Calculated properties

| compound | space group | case | theory | remark | surface energy γ [J/m2] |
|---|---|---|---|---|---|
| Ti3CrS6(11-26) surface | R-3, No. 148 | terminated by 3 S over CrTi3 | r2SCAN | - | 0.58 |
| InGeSe | R-3m | (0001) surface, ending in Se over In | r2SCAN+rVV10 | - | 0.13 |
| YFe4Al8 | I4/mmm | (110) surface, ending in half a plane of Fe over 2 Al | r2SCAN | - | 2.00 |
| beta-NiC2O4(011) surface | - | terminated by O over O and C | r2SCAN+U | - | 0.35 |
| Au2La(10-10) surface | P6/mmm, No. 191 | terminated by Au over La | r2SCAN | - | 1.13 |
| RhScSi2(100) surface | Pnma, No. 62 | terminated by Si (out of ScSi) over Sc (out of ScSi), Rh, Si, Si, Rh and ScSi | r2SCAN | - | 1.99 |
| HoRbSe2(0001) surface | R-3m, No. 166 | terminated by half a plane of Rb over Se | r2SCAN+rVV10 | The ionisation energy lies outside the usual range, so it may be wrong | 0.60 |
| Nb2LaN3(011) surface | Immm, No. 71 | terminated by half a plane of La over N | r2SCAN | - | 1.61 |
| Sr2LiNH2(101) surface | Pnma, No. 62 | terminated by SrH over H | r2SCAN | - | 0.48 |
| GdMoO4Cl | C2/m | (001) surface, ending in Cl over Gd, 2 O, O and Mo | r2SCAN | - | 0.47 |
| Al3La9O2(10-10) surface | P-3m1, No. 164 | terminated by half a plane of LaAl over 2 La | r2SCAN | - | 0.97 |
| MoSi2-type AlAu2(110) surface | - | terminated by AlAu2 over AlAu2 | r2SCAN | - | 0.77 |
| Ca3IrC3N3(0001) surface | P63/m, No. 176 | terminated by Ca3IrC3N3 over Ca3IrC3N3 | r2SCAN | - | 0.69 |
| La2Sb | I4/mmm | (101) surface, ending in half a plane of La over La and Sb | r2SCAN+rVV10 | - | 1.07 |
| RuOF2(001) surface | Immm, No. 71 | terminated by F over RuO | r2SCAN+rVV10 | - | 0.20 |
| Sc4C3(110) surface | I-43d, No. 220 | terminated by half a plane of C over C and Sc | r2SCAN | - | 2.16 |
| Ba5Si3(100) surface | P4/ncc, No. 130 | terminated by Ba over Ba and Si | r2SCAN | - | 0.58 |
| Zr3Fe | C2/m | (001) surface, ending in Zr over Fe | r2SCAN | - | 1.76 |
| BiNbTi2(001) surface | P4/mmm, No. 123 | terminated by half a plane of Bi over Ti | r2SCAN | - | 1.01 |
| HfAu4In | C2/m | (20-1) surface, ending in half a plane of Au2In over HfAu2 | r2SCAN | - | 1.33 |
| Ga7AlAs8 | F-43m | (100) surface, ending in half a plane of Ga over 4 As | r2SCAN | - | 0.97 |
| CuC2NH2Br(01-1) surface | P-1, No. 2 | terminated by H over Br | r2SCAN+rVV10 | - | 0.15 |
| CuLi2O2(100) surface | C2/m, No. 12 | terminated by Li over O | r2SCAN | - | 0.86 |
| Ba2ScO4 | I4/mmm | (103) surface, ending in half a plane of ScO over Ba | r2SCAN | - | 0.88 |